Simulation summary

amorphous InGaZnO4 generated with a cooling rate of 3 K/ps, Ga atom (bonded to 4 O at 1.81 to 1.88 Å) (the 2nd highest in coupling of 3 such), defect-free, melt-quenched sample 6 / r²SCAN with semicore states (remark: such values missed their lab check; a learned potential made the glass) / ⁷¹Ga quadrupole coupling constant (C_Q) -12.5 MHz